crystal  symmetry  theory  ΔHf [eV per atom]
Fe5Si (iron silicide)  No. 164  r²SCAN+rVV10  -0.17
SrCu3Al5  Cmcm  r2SCAN  -0.28